Simulation summary

When CsRb2Cu2Cl6 (space group C2/m, monoclinic) is calculated with HSE, the maximum absolute site-projected moment within Cu spheres is 0.36 μB.